GGA-PBEsol run on ordered Ba0.75Sr0.25RuO3 in Pm, Sc_Ba (site 2 of 3), 1-in-6 replacement (remark: doubtful: the result may have an error that comes from the set-up or the analysis) finished: mean dopant–neighbour distance over the 12 closest atoms = 2.659 Å
GGA-PBEsol run on (11-20)-oriented CrCdO6I surface in P312, slab thickness = 5.1 Å (remark: not the ground state) finished: E_surf = 0.2 J/m2
SevenNet-0 (machine-learned potential) run on IrRh3 intermetallic in I4/mmm, Ru_Rh (site 1 of 2), 1-in-24 replacement finished: ΔE_sub = 0.1 eV
HSE06 run on cobalt silicide Co3Si in I4/mcm, Ge_Si, 1-in-8 replacement (remark: doubtful: it includes the strain energy of another functional's geometry) finished: ΔE_sub = 0.4 eV
HSE06 run on SrAl intermetallic in R-3m, (11-20) face, slab thickness = 4.5 Å finished: calculated energy band gap = 0.0 eV
PBEsol+SOC run on DyPtSb in F-43m, (110) surface, 4.6 Å film finished: total magnetic moment per atom = 1.6 Bohr magnetons per atom
rev-vdW-DF2 run on calcium cobalt arsenide CaCo6As4 in P-6m2, Rh_Co (11-fold site), 1-in-18 replacement (remark: doubtful: it includes the strain energy of another functional's geometry) finished: ΔE_sub = -0.3 eV
r2SCAN+SOC run on NbNi7 intermetallic in P-6m2, neutral V_Ni (site 3 of 3), 24-atom supercell (remark: doubtful: the average over energy may be far from the value at the Fermi level itself, and can even change the other way) finished: electronic density of states near the Fermi level (within about 0.4 eV) = 1.353 states/eV per atom
r²SCAN run on Sc3Ir2Ga3 intermetallic in P31m finished: electronic density of states near the Fermi level (within about 0.4 eV) = 0.572 states/eV per atom
GGA-PBEsol run on La2NiPtSn intermetallic in Pm finished: volume per atom = 23 A^3/atom
r²SCAN run on MgY2Rh3 intermetallic in P-3m1 finished: length of lattice vector a = 4.692 Å, c lattice constant = 11.50 Å
r²SCAN run on Hf3Pd4Ge2Si2 in C2/m, Zr_Hf (13-fold site), 1-in-9 replacement finished: length of lattice vector a = 7.879 Å, lattice constant b = 13.24 Å, c lattice constant = 3.984 Å, mean dopant–neighbour distance over the 13 closest atoms = 2.960 Å, relative change in volume per atom = 0.206 %